[r2SCAN+U+rVV10] VSbO₅ (space group P2₁, no. 4): net magnetization = 0.00 μB/atom